Calculated properties

According to DFT-HSE06, titanium replacing zinc in wurtzite ZnO [P63mc] (in its lowest form at each charge) (remark: not checked against measurements) has a min eig(Pij), elastic dipole tensor, q = +2, EF − E_VBM = 0 (positive for expansion) of 5.0 eV, a middle eigenvalue of the elastic dipole tensor, charge state +2, EF at the valence band maximum (positive for lattice expansion) of 8.0 eV and a P_max(q = +2, EF = E_VBM), largest eigenvalue of the elastic dipole tensor (positive = expansion) of 8.0 eV.
According to DFT-HSE06, a complex of fluorine replacing oxygen and fluorine replacing oxygen in alpha-quartz SiO2 [P3221] (in its lowest form at each charge) (remark: the pair may not be bound; not checked against measurements) has a min eig(Pij), elastic dipole tensor, q = +2, EF − E_VBM = 0 (positive for expansion) of -8.6 eV, a middle eigenvalue of the elastic dipole tensor, charge state +2, EF at the valence band maximum (positive for lattice expansion) of -3.3 eV and a P_max(q = +2, EF = E_VBM), largest eigenvalue of the elastic dipole tensor (positive = expansion) of 1.3 eV.